First-principles data

With DFT (r2SCAN), we obtain for Sr2HfNbO6 in P4/mmm a density of states within about 0.2 eV of the Fermi level of 0.247 states/eV per atom.
With DFT (r2SCAN), we obtain for CrCdO6I in P-31m a largest spin moment on one atom of 1.800 μB.
Calculations on YSb2O4Cl in P4/mmm with SevenNet-l3i5 (machine-learned potential) yield a bulk modulus of 75 GPa.
With B3LYP, we obtain for Cd4HgZnSe6 in P3m1 a theoretical smallest direct gap of 1.401 eV.
Calculations on MnBPb in P21/m (↑↓↑↓ spin order) with DFT-PBEsol yield a density of states within about 0.4 eV of the Fermi level of 0.637 states/eV per atom, a largest spin moment on one atom of 2.272 μB and an energy relative to the parallel start of -60.44 meV per Mn atom.
With DFT-PBEsol, we obtain for CeRuSbO in P4/nmm a formation energy of -1.63 eV per atom.
Calculations on AuAlO2 in Pna21 with hybrid DFT (HSE06) yield a density of 7.631 g/cm³, a mean distance to the nearest neighbour of 1.843 Å, a lattice constant a of 6.024 Å, a lattice constant b of 6.398 Å, a lattice constant c of 5.780 Å and a mean distance from the Au site to its 4 nearest neighbours of 2.463 Å.
With MACE-MPA-0 (machine-learned potential), we obtain for TiPtCo2Si4 in Pm (remark: without LO-TO splitting) a highest zone-center phonon frequency of 361 cm⁻¹.